First-principles data

## iridium monosilicide (Pnma), Rh dissolved, rich limits set by the pure elements or spontaneous vacancies, ignoring other compounds
RPBE on r²SCAN geometries results
remark: the same calculation in r2SCAN missed its lab check; this route is in doubt
activation energy for Ir-vacancy-mediated diffusion at equilibrium under Ir-rich conditions, referenced to the most stable site: 4.20 eV
Ir-rich equilibrium activation enthalpy of diffusion via V_Si, with its most stable site as the zero of energy: 4.06 eV
Si-rich equilibrium activation enthalpy of diffusion via V_Ir, with its most stable site as the zero of energy: 2.87 eV
activation energy for Si-vacancy-mediated diffusion at equilibrium under Si-rich conditions, referenced to the most stable site: 8.04 eV